With DFT (r2SCAN), we obtain for Ga-doped Ge (Fd-3m, 3.4×10²⁰ cm⁻³, 0.781 at.% substitutional Ga) (neutral dopants arranged periodically, fixed undoped r2SCAN cell, without spin-orbit interaction, Ec evaluated at L) (remark: not checked against measurements) a dopant scattering potential for holes (rms matrix element times cell volume, between states 0.48 Å⁻¹ apart and 0.28 eV from the band edge) of 50 eV Å³.